crystal, system, method, remark, result
amorphous InGaZnO4 of low density (5.24 g/cm³), "O atom (neighbours Ga at 1.86 Å (which has 4 O), Ga at 1.87 Å (4 O), In at 2.23 Å (5 O)), defect-free, quenched sample 3", HSE06 ΔSCF on r2SCAN geometries, not checked against measurements; a learned potential made the glass, core-level O 1s binding-energy shift (relative to its element's mean in the defect-free film) 0.53 eV
uncovered (110) face of molybdenum, "O atom (bonded to C, and to 3 Mo of the surface) of intact adsorbed tBuCOOH, adsorption density 0.89 nm⁻²", r2SCAN ΔSCF on r2SCAN+rVV10 geometries, not checked against measurements, "core-level O 1s binding-energy shift (relative to O bonded to C in gaseous tBuCOOH, after adding the adsorbate-free surface's work function) -1.41 eV; initial-state part of the O 1s shift (relative to O bonded to C in gaseous tBuCOOH, after adding the adsorbate-free surface's work function) 2.57 eV; final-state (screening) part of the O 1s shift (relative to O bonded to C in gaseous tBuCOOH, after adding the adsorbate-free surface's work function) -3.98 eV"
low quartz (silica), "C incorporated on the Si sublattice adjacent to Ga incorporated on the Si sublattice, charge -1, atom: O with 1 C at 1.33 Å and 1 Ga at 1.85 Å, 1.3 Å from the defect", HSE06 ΔSCF on r2SCAN geometries, such values missed their lab check, core-level O 1s binding-energy shift (relative to the perfect crystal) -1.54 eV
hydroxylated α-Al2O3(0001) (15.3 bridging OH/nm²), "O atom (in C2H6AlO3; bonded to 2 O) of the adsorbed product of the step O-AlMe2* + O3 → O-AlMe(CH2-OOOH)* (earlier: AlMe3 monomer binds at O-H and loses Me as CH4), adsorption density 0.73 nm⁻²", r2SCAN ΔSCF on r2SCAN+rVV10 geometries, "not checked against measurements; the product may have lower forms; less sure, as electrons probably drifted into a level that the hole pulls down", core-level O 1s binding-energy shift (relative to O bonded to 2 O in gaseous O3) -8.92 eV; final-state (screening) part of the O 1s shift (relative to O bonded to 2 O in gaseous O3) -2.79 eV